First-principles data

When KHo(CO3)2 (C2/c) is calculated with HSE06 hybrid DFT (remark: 4f levels left out), the calculated band gap E_g is 6.28 eV.
When Ca₃NiMnO₆ (R3̄c, no. 167) is calculated with GW (G0W0@r²SCAN), the calculated band gap E_g is 3.63 eV.
When Fr₄NaCl₅ (R3̄m, no. 166) is calculated with HSE06 hybrid DFT, the calculated band gap E_g is 5.43 eV.
We ran HSE06 hybrid DFT on PdAl₂Cl₈ (P2₁/c, no. 14) and found that its calculated band gap E_g is 3.10 eV.
We ran r2SCAN meta-GGA on La₄Rh₇Bi₆ (Im3̄m, no. 229) and found that its calculated band gap E_g is 0.00 eV.
When MnGe₂Te₂F₂ (P4̄m2, no. 115) is calculated with HSE06 hybrid DFT, the calculated band gap E_g is 0.67 eV.
When KBiSnS₃ (P2₁/m, no. 11) is calculated with HSE06 hybrid DFT, the calculated band gap E_g is 1.89 eV.
We ran r2SCAN meta-GGA on YNiCuSi₂ (I4̄m2, no. 119) and found that its calculated band gap E_g is 0.00 eV.
We ran HSE06 hybrid DFT on AgAuSn₂Se₄ (Fmm2, no. 42) and found that its calculated band gap E_g is 0.00 eV.
When Ca4MgSe5 (R-3m) is calculated with GW (G0W0@r²SCAN), the calculated band gap E_g is 4.01 eV.
We ran HSE06 hybrid DFT on Cs₂AuI₄ (P4/mmm, no. 123) and found that its calculated band gap E_g is 0.90 eV.
When Ce₄C₂I₂Br₃ (C2/m, no. 12) is calculated with HSE06 hybrid DFT, the calculated band gap E_g is 0.00 eV.
When Nd3MoO7 (P212121) is calculated with HSE06 hybrid DFT (remark: 4f levels left out), the calculated band gap E_g is 1.98 eV.
When NaAlSn2F8 (P-1) is calculated with HSE06 hybrid DFT, the calculated band gap E_g is 5.36 eV.
When Au₂SiTe₃ (Cc, no. 9) is calculated with HSE06 hybrid DFT, the calculated band gap E_g is 1.43 eV.
We ran HSE06 hybrid DFT on Ba₂OTe (Cmcm, no. 63) and found that its calculated band gap E_g is 2.42 eV. Experimentally, Ba2OTe (P4/nmm) has an optical gap of 3.0 eV (approximate value).